Compound; Symmetry; Case; Method; Remark; Weakest principal silicon-29 hyperfine coupling [MHz]; Intermediate-magnitude principal value of the ²⁹Si hyperfine tensor [MHz]; ²⁹Si A-tensor eigenvalue of greatest magnitude [MHz]
diamond cubic Si; Fd-3m; Au on Si's site next to interstitial F, charge 0, spin 1, about Cs symmetry, nucleus: Si with 4 Si at 2.34 to 2.36 Å, 3.74 Å from the atom with the most spin; HSE06; "the ground state is unsure; the isotropic part lacks core polarization"; -15.4; -15.9; -23.7